Simulation summary

crystal  symmetry  case  method  remark  highest Γ-point phonon frequency [cm⁻¹]
InGeSb  P2$_1$3  -  r²SCAN  without LO-TO splitting  184
TiPTe  Immm  on the lattice of TiPSe  HSE06  without LO-TO splitting  463
Ag$_2$ZnPbS$_2$Te$_2$  Fmm2  -  r²SCAN  without LO-TO splitting  339
Na$_3$H$_2$At  I4/mmm  +2% biaxial strain in the (001) plane, other dimensions held  PBEsol  without LO-TO splitting  754
AlBP$_2$  P$\bar{4}$m2  at 12 GPa  r²SCAN  without LO-TO splitting  729
CaAg$_3$Ga$_2$  Cmmm  +2% biaxial strain in the (001) plane  MACE-MPA-0 (machine-learned potential)  without LO-TO splitting  177
Ba$_2$Ag$_2$SeTeF$_2$  P4mm  -  PET-MAD-S 1.6+D3(BJ) (machine-learned potential)  without LO-TO splitting  259
Sc$_2$MnAuC  P4/mmm  -  r²SCAN  not the ground state; without LO-TO splitting  646
Sr$_2$PtRh$_3$  R$\bar{3}$m  -  MACE-MPA-0 (machine-learned potential)  without LO-TO splitting  205
Pd$_2$PtSn  P4/mmm  -4.5% biaxial strain in the (001) plane, other dimensions held  PBEsol  without LO-TO splitting  258
Sc$_2$Te  P6$_3$mc  -  MACE-MPA-0 (machine-learned potential)  without LO-TO splitting  186
InSeF  P6$_3$mc  -  PBEsol  without LO-TO splitting  253
Cd$_2$Al$_2$S$_2$Se$_3$  P$\bar{3}$m1  on the lattice of Mg2Al2S2Se3  r2SCAN+D3(BJ)  without LO-TO splitting  592
RaS$_2$  C2/c  +0.8% biaxial strain in the (001) plane  HSE06  without LO-TO splitting  492
YSc5AlN7  R3m  -3% uniaxial strain along [1-100], other dimensions held  r²SCAN  without LO-TO splitting  717
HfMo$_2$Se$_5$Te  Cm  -  r2SCAN+rVV10  without LO-TO splitting  330